Computed values

| Crystal | Theory | Interfacial work of separation [J m-2] | d_min (film–substrate) [angstrom] | Interface dipole potential [eV] |
|---|---|---|---|---|
| P31c Si3N4(10-10)/R-3 MgTiO3(01-12) interface | r2SCAN+rVV10 | 2.33 | 1.60 | 0.848 |